{"formula": "Pd5MgSe", "sg": "P4/mmm, #123", "xc": "PET-OMat-S (machine-learned potential)", "bulk modulus [GPa]": 123}